Calculated properties

In5BiTe9 in Cm; r²SCAN+D3(BJ); calculated energy band gap 0.32 eV